First-principles data

Within PBEsol on rescaled r2SCAN geometries, a free-standing 1.02 nm diameter [10-10] nanowire of hexagonal Ti [P6₃/mmc] (longitudinal transport at 300 K, 24 atoms per period) (remark: not checked against measurements) is found to have a conductance in the ballistic limit (Fermi energy shifted by -0.2 eV) of 4.31 G₀, a conductance in the ballistic limit (Fermi energy shifted by -0.1 eV) of 5.56 G₀, a conductance in the ballistic limit (Fermi energy shifted by +0.1 eV) of 4.19 G₀ and a conductance in the ballistic limit (Fermi energy shifted by +0.2 eV) of 3.76 G₀.
Within PBEsol on rescaled r2SCAN geometries, a free-standing 1.34 nm diameter [0001] nanowire of hexagonal TaN [P-6m2] (longitudinal transport at 300 K, one 38-atom Ta₁₉N₁₉ unit per period) (remark: not checked against measurements; a lower magnetic state may have been missed) is found to have a ballistic conductance Gb of 9.15 G₀, a Sharvin conductance per unit cross section GSh/A of 0.504 ×10¹⁵ S/m², a Sharvin conductance per unit area relative to the bulk value of 15.8, a conductivity ratio σ/σ_bulk assuming equal, constant relaxation times of 12.3 and a relative contribution of the majority spin channel to the total ballistic conductance of 48 %.
A free-standing 0.45 nm diameter [001] nanowire of orthorhombic TiSi₂ [Cmcm] (longitudinal transport at 300 K, one 4-atom TiSi₃ unit per period) was studied in PBEsol on rescaled r2SCAN geometries (remark: not checked against measurements; partly reconstructed from the ideal cut), where its conductance in the ballistic limit (Fermi energy shifted by -0.2 eV) equals 2.17 G₀, its conductance in the ballistic limit (Fermi energy shifted by -0.1 eV) equals 2.44 G₀, its conductance in the ballistic limit (Fermi energy shifted by +0.1 eV) equals 1.94 G₀ and its conductance in the ballistic limit (Fermi energy shifted by +0.2 eV) equals 2.53 G₀.
A free-standing 0.56 nm diameter [111] nanowire of Ni [Fm-3m] (14 atoms per repeat, 300 K, current along the wire) was studied in GGA-PBEsol (remark: not checked against measurements; a lower magnetic state may have been missed), where its ballistic conductance Gb equals 2.44 G₀, its Sharvin conductance per unit cross section GSh/A equals 0.781 ×10¹⁵ S/m², its Sharvin conductance per unit area relative to the bulk value equals 0.429, its conductivity ratio σ/σ_bulk assuming equal, constant relaxation times equals 0.274 and its relative contribution of the majority spin channel to the total ballistic conductance equals 37 %.
Within RPBE on rescaled r2SCAN geometries, a free-standing 0.81 nm diameter [100] nanowire of orthorhombic IrSi [Pnma] (longitudinal transport at 300 K, one 20-atom Ir₁₀Si₁₀ unit per period) (remark: not checked against measurements; partly reconstructed from the ideal cut) is found to have a conductance in the ballistic limit (Fermi energy shifted by -0.2 eV) of 1.53 G₀, a conductance in the ballistic limit (Fermi energy shifted by -0.1 eV) of 1.42 G₀, a conductance in the ballistic limit (Fermi energy shifted by +0.1 eV) of 1.18 G₀ and a conductance in the ballistic limit (Fermi energy shifted by +0.2 eV) of 1.07 G₀.
A free-standing 0.59 nm diameter [0001] nanowire of Ni2Al3 [P-3m1] (10 atoms per repeat, as Al6Ni4, 300 K, current along the wire) was studied in PBEsol on rescaled r2SCAN geometries (remark: not checked against measurements), where its conductance in the ballistic limit (Fermi energy shifted by -0.2 eV) equals 3.53 G₀, its conductance in the ballistic limit (Fermi energy shifted by -0.1 eV) equals 3.13 G₀, its conductance in the ballistic limit (Fermi energy shifted by +0.1 eV) equals 0.910 G₀ and its conductance in the ballistic limit (Fermi energy shifted by +0.2 eV) equals 1.23 G₀.
Within PBEsol + non-self-consistent spin-orbit coupling on rescaled r2SCAN geometries, a free-standing 0.84 nm diameter [110] nanowire of tetragonal Ta₂Si [I4/mcm] (longitudinal transport at 300 K, one 30-atom Ta₂₀Si₁₀ unit per period) (remark: not checked against measurements; partly reconstructed from the ideal cut; run without spin, though it may be magnetic) is found to have a ballistic conductance Gb of 2.14 G₀, a Sharvin conductance per unit cross section GSh/A of 0.303 ×10¹⁵ S/m², a Sharvin conductance per unit area relative to the bulk value of 1.17 and a conductivity ratio σ/σ_bulk assuming equal, constant relaxation times of 0.562.
Within r²SCAN, a free-standing 1.86 nm diameter [2-1-10] nanowire of hexagonal WC [P-6m2] (longitudinal transport at 300 K, one 76-atom W₃₈C₃₈ unit per period) (remark: not checked against measurements; magnetic here, unlike the bulk, perhaps spuriously) is found to have a conductance in the ballistic limit (Fermi energy shifted by -0.2 eV) of 13.6 G₀, a conductance in the ballistic limit (Fermi energy shifted by -0.1 eV) of 16.0 G₀, a conductance in the ballistic limit (Fermi energy shifted by +0.1 eV) of 15.2 G₀ and a conductance in the ballistic limit (Fermi energy shifted by +0.2 eV) of 13.8 G₀.
A free-standing 2.04 nm diameter [100] nanowire of cubic Ta [Im-3m] (longitudinal transport at 300 K, 60 atoms per period) was studied in RPBE on rescaled r2SCAN geometries (remark: not checked against measurements), where its conductance in the ballistic limit (Fermi energy shifted by -0.2 eV) equals 55.4 G₀, its conductance in the ballistic limit (Fermi energy shifted by -0.1 eV) equals 54.1 G₀, its conductance in the ballistic limit (Fermi energy shifted by +0.1 eV) equals 50.8 G₀ and its conductance in the ballistic limit (Fermi energy shifted by +0.2 eV) equals 52.1 G₀.
Within r²SCAN, a free-standing 1.09 nm diameter [100] nanowire of tetragonal Pt₂Si [I4/mmm] (longitudinal transport at 300 K, one 24-atom Pt₁₆Si₈ unit per period) (remark: not checked against measurements) is found to have a ballistic conductance Gb of 8.02 G₀, a Sharvin conductance per unit cross section GSh/A of 0.660 ×10¹⁵ S/m², a Sharvin conductance per unit area relative to the bulk value of 1.33 and a conductivity ratio σ/σ_bulk assuming equal, constant relaxation times of 0.664.
Within PBEsol on rescaled r2SCAN geometries, a free-standing 0.74 nm diameter [0001] nanowire of hexagonal Re [P6₃/mmc] (longitudinal transport at 300 K, 13 atoms per period) (remark: not checked against measurements) is found to have a ballistic conductance Gb of 4.74 G₀, a Sharvin conductance per unit cross section GSh/A of 0.864 ×10¹⁵ S/m², a Sharvin conductance per unit area relative to the bulk value of 0.563, a conductivity ratio σ/σ_bulk assuming equal, constant relaxation times of 0.307 and a relative contribution of the majority spin channel to the total ballistic conductance of 80 %.
Within RPBE on rescaled r2SCAN geometries, a free-standing 0.79 nm diameter [10-10] nanowire of Al3Ir [P63/mmc] (24 atoms per repeat, as Al18Ir6, 300 K, current along the wire) (remark: not checked against measurements) is found to have a conductance in the ballistic limit (Fermi energy shifted by -0.2 eV) of 3.46 G₀, a conductance in the ballistic limit (Fermi energy shifted by -0.1 eV) of 4.05 G₀, a conductance in the ballistic limit (Fermi energy shifted by +0.1 eV) of 2.52 G₀ and a conductance in the ballistic limit (Fermi energy shifted by +0.2 eV) of 1.80 G₀.